First-principles data

Calculations on CoNiLa2O6 (#148) with r2SCAN+U shifted to the HSE06 gap yield a calculated absorption edge offset above E_g of 0.65 eV, an energy at which direct absorption first reaches 10 per micrometre of 1.96 eV, an α_dir(589 nm) of 65 per μm and a photovoltaic efficiency limit of a 0.5 μm film from direct optical transitions of 14.4 %.
Calculations on K2Tl3NpO6 (C2/m) with r2SCAN shifted to the HSE06 gap yield a calculated absorption edge offset above E_g of 0.97 eV, an energy at which direct absorption first reaches 10 per micrometre of 3.69 eV, an α_dir(589 nm) of 0.00 per μm and a photovoltaic efficiency limit of a 0.5 μm film from direct optical transitions of 4.1 %.
With r2SCAN shifted to the HSE06 gap, we obtain for RuTl2Cl2F4 (#2) a calculated absorption edge offset above E_g of 0.02 eV, an energy at which direct absorption first reaches 10 per micrometre of 1.85 eV, an α_dir(589 nm) of 0.25 per μm and a photovoltaic efficiency limit of a 0.5 μm film from direct optical transitions of 17.7 %.
Calculations on Sn2Mg6Ge (#164) with r2SCAN shifted to the HSE06 gap yield a calculated absorption edge offset above E_g of 1.04 eV, an energy at which direct absorption first reaches 10 per micrometre of 2.20 eV, an α_dir(589 nm) of 6.2 per μm and a photovoltaic efficiency limit of a 0.5 μm film from direct optical transitions of 3.0 %.
With r2SCAN shifted to the HSE06 gap, we obtain for In2LiS3Br (#166) a calculated absorption edge offset above E_g of 0.76 eV, an energy at which direct absorption first reaches 10 per micrometre of 4.01 eV, an α_dir(589 nm) of 0.00 per μm and a photovoltaic efficiency limit of a 0.5 μm film from direct optical transitions of 1.5 %.
Calculations on La4O4Se3 (#38) with r2SCAN shifted to the HSE06 gap yield a calculated absorption edge offset above E_g of 0.04 eV, an energy at which direct absorption first reaches 10 per micrometre of 2.35 eV, an α_dir(589 nm) of 0.00 per μm and a photovoltaic efficiency limit of a 0.5 μm film from direct optical transitions of 16.4 %.
Calculations on BiCa2SrN (#123) with r2SCAN shifted to the HSE06 gap+SOC yield a calculated absorption edge offset above E_g of 0.08 eV, an energy at which direct absorption first reaches 10 per micrometre of 1.95 eV, an α_dir(589 nm) of 13 per μm and a photovoltaic efficiency limit of a 0.5 μm film from direct optical transitions of 15.2 %.
With r2SCAN shifted to the HSE06 gap, we obtain for Zn3LaAs3 (#148) a calculated absorption edge offset above E_g of 0.68 eV, an energy at which direct absorption first reaches 10 per micrometre of 2.16 eV, an α_dir(589 nm) of 9.2 per μm and a photovoltaic efficiency limit of a 0.5 μm film from direct optical transitions of 17.2 %.
Calculations on V2Ti3O9 (#15) with r2SCAN+U shifted to the HSE06 gap yield a calculated absorption edge offset above E_g of 0.19 eV, an energy at which direct absorption first reaches 10 per micrometre of 2.75 eV, an α_dir(589 nm) of 0.00 per μm and a photovoltaic efficiency limit of a 0.5 μm film from direct optical transitions of 13.2 %.
With r2SCAN shifted to the HSE06 gap+SOC, we obtain for CsNpO4 (P4/mmm) a calculated absorption edge offset above E_g of 0.50 eV, an energy at which direct absorption first reaches 10 per micrometre of 2.79 eV, an α_dir(589 nm) of 0.00 per μm and a photovoltaic efficiency limit of a 0.5 μm film from direct optical transitions of 11.4 %.
With r2SCAN+rVV10 shifted to the HSE06 gap, we obtain for HgTlKS2 (#13) a calculated absorption edge offset above E_g of 0.44 eV, an energy at which direct absorption first reaches 10 per micrometre of 3.02 eV, an α_dir(589 nm) of 0.11 per μm and a photovoltaic efficiency limit of a 0.5 μm film from direct optical transitions of 12.2 %.
Calculations on CeCl6F2 (#2) with r2SCAN+rVV10 shifted to the HSE06 gap yield a calculated absorption edge offset above E_g of 0.32 eV, an energy at which direct absorption first reaches 10 per micrometre of 2.69 eV, an α_dir(589 nm) of 4.4 per μm and a photovoltaic efficiency limit of a 0.5 μm film from direct optical transitions of 21.7 %.